Calculated properties

Compound; Space group; System; Method; Volume [Å3/atom]
ScCu2AlO4; C2/m; +1.5% biaxial strain in the (001) plane; DFT (PBEsol); 11.5